HSE06 run on GeZr2O6 (space group Cm, No. 8), at the lattice parameters of HfZr2O6 finished: calculated direct gap E_g,dir = 3.961 eV